First-principles data

SnCdSi2O7 (space group C2, No. 5)
functional: MACE-MPA-0 (machine-learned potential)
Voigt–Reuss–Hill shear modulus: 60.36 GPa
E_Hill: 159.1 GPa
ω_max(Γ) of the simulation cell: 1027 cm⁻¹